GaAlPSb [R3m], -1% biaxial strain in the (0001) plane; MACE-MPA-0 (machine-learned potential); volume per atom 24.5 A^3/atom
TaMo5 [No. 65], +1% (001) biaxial strain; MACE-MPA-0 (machine-learned potential); volume per atom 16.3 A^3/atom